First-principles data

Q: What does HSE06 give for chromium vanadium molybdenum oxide (CrVMoO$_7$) (space group No. 2)?
A: The calculated band gap E$_g$ is 3.75 eV.

Task: estimate the r2SCAN result for ordered Zr$_{0.5}$Ti$_{0.5}$Ni$_2$ (space group No. 216).
Answer: mean net atomic charge of Zr from Bader analysis 1.49 e, mean net atomic charge of Ti from Bader analysis 1.33 e and mean net atomic charge of Ni from Bader analysis -0.70 e

Q: What does r²SCAN shifted to the HSE06 gap give for bismuth ruthenium selenide (BiRuSe) (space group No. 14)?
A: The refractive index n for 589 nm light polarised almost normal to the a–b plane is 4.82, the index of refraction for b-polarized light (589 nm) is 4.74 and the n (λ = 589 nm, E at 9° to a) is 5.58.

Task: estimate the r²SCAN+U result for quadruple perovskite NaCu$_3$Ru$_4$O$_{12}$.
Answer: mean net atomic charge of Na from Bader analysis 0.90 e, mean net atomic charge of Cu from Bader analysis 1.22 e, mean net atomic charge of Ru from Bader analysis 1.92 e and mean net atomic charge of O from Bader analysis -1.02 e

Q: What does r2SCAN give for intermetallic Hf$_3$Zn$_2$Al$_4$ (space group No. 12)?
A: The Fermi-level density of states g(E$_F$) in the presence of SOC is 0.25 per eV per atom and the binding energy per atom relative to free atoms (SOC included) is 4.36 eV per atom.

Task: estimate the r2SCAN result for cesium potassium gold oxide (CsK$_2$AuO$_2$) (space group No. 62).
Answer: average electron effective mass 1.30 m_0

Experimentally, LaSb (NaCl type, Fm-3m) has a band gap of 0 eV (a metal, no gap).
Task: estimate the HSE06 result for LaSb (space group P4/mmm).
Answer: calculated band-gap energy (incl. SOC) 0.00 eV

Task: estimate the r2SCAN result for yttrium copper selenide (YCu$_3$Se$_3$) (space group No. 148).
Answer: closest Cu–Se contact distance 2.41 Å and closest Y–Se contact distance 2.86 Å

Task: estimate the r²SCAN+rVV10 shifted to the HSE06 gap result for SrTeCl$_6$ (space group No. 148).
Answer: n$_{⊥c}$ (λ = 589 nm) 2.18 and index of refraction for c-polarized light (589 nm) 2.16

Q: What does HSE06 give for cesium bismuth manganese chloride (CsBiMnCl$_6$) (space group No. 149)?
A: The calculated smallest direct band-gap energy E$_g$,dir is 4.83 eV and the calculated band-gap energy (incl. SOC) is 3.69 eV.

Task: estimate the r2SCAN result for zirconium rhodium silicide (ZrRhSi) (space group No. 62).
Answer: bulk resistivity times mean free path along the axis where the product is largest 23.9 ×10⁻¹⁶ Ω m²

Task: estimate the r2SCAN result for CaZn2Al2 (space group P4/nmm).
Answer: ε″ (interband, 3 eV) 20 and ε″ (interband, 5 eV) 4.8